Computed values

V_O near the interfaces of a Hf₀.₅Zr₀.₅O₂/SiO₂ bilayer on Si(001), 0.9 Å into the amorphous SiO2 from interface 2, the first interface of SiO2 with Hf0.5Zr0.5O2, at a site bonded to 1 Si + 1 Zr, Fermi level at the VBM of Si, against O2 molecules | HSE06 (remark: one site in one model; not checked against measurements) | formation energy, charge state +1: 5.92 eV | formation energy, charge state 0: 5.94 eV
Al[CH₃CH(CH₂)CH₃]2 adsorbate on RuAl(110) with mixed Al/Ru termination | optB88-vdW//rev-vdW-DF2 (remark: the same calculation in rev-vdW-DF2 missed its lab check) | formation energy with Al(s), CH₄(g) and H₂(g) as reference states: 2.81 eV
C₂H₅(ads) on Ru(0001) (1.9 CH3C5H4/nm² preadsorbed), 1.59 nm² surface supercell | r2SCAN+rVV10//rev-vdW-DF2 (remark: the same calculation in rev-vdW-DF2 missed its lab check on clean surfaces) | formation energy referenced to gas-phase CH₄ and H₂: 0.92 eV
interstitial H near the interface of HfO2/SiO2 on Si0.5Ge0.5(001) strained to Si, 1.3 Å into the amorphous SiO2 from interface 1, the upper (001) face of Si0.5Ge0.5 against SiO2, bonded to 1 Si at charge +1, bonded to 1 Si at charge -1, Fermi level at the VBM of Si0.5Ge0.5, against H2 molecules | HISS (remark: one site in one model; its rebonding leaves an atom further out short of a bond; not converged with the cell's size; not checked against measurements) | formation energy, charge state +1: 0.89 eV
hydrogen adatom on Si-terminated WSi₂(112) (tetragonal) bearing 4.0 preadsorbed N(CH₃)₂ groups per square nanometre, 1.24 nm² surface supercell | rev-vdW-DF2 (remark: this method missed its lab check on clean surfaces) | formation energy relative to H₂(g): -0.47 eV | change in E_ads with respect to the pristine surface (positive = less strongly bound): 0.10 eV
As replacing Al near the interface between an Al₂O₃ overlayer and cation-terminated In₀.₅Ga₀.₅As(001), 3.2 Å into the amorphous Al2O3 from interface 1, the upper cation-terminated (001) face of In0.5Ga0.5As against Al2O3, at a site bonded to 4 O, Fermi level at the VBM of In0.5Ga0.5As, against grey As and fcc Al | HISS (remark: one site in one model; not converged with the cell's size; a hybrid's energy for a metal is a doubtful reference; not checked against measurements) | formation energy, charge state 0: 6.09 eV
interstitial H near the HfO₂/GaN(0001) interface, 0.1 Å into the GaN from interface 2, the N face, (000-1), of GaN against HfO2, bonded to 1 N at charge +1, bonded to 3 Hf at charge -1, Fermi level at the VBM of GaN, against H2 molecules | r2SCAN (remark: one site in one model; the H stays a proton, with its electrons on the stack's own atoms; not checked against measurements) | formation energy, charge state 0: 1.12 eV
NH₂ adsorbed on the Ir(111) surface precovered with 7.8 × 10^14 Cl atoms/cm², 1.03 nm² surface supercell | RPBE//rev-vdW-DF2 (remark: the same calculation in rev-vdW-DF2 missed its lab check on clean surfaces; the layer rearranges into a higher form than its reference, and a lower one may exist; the search may have missed a lower arrangement of the layer) | formation energy referenced to gas-phase NH₃ and H₂: 0.73 eV | change in E_ads with respect to the pristine surface (positive = less strongly bound): 0.65 eV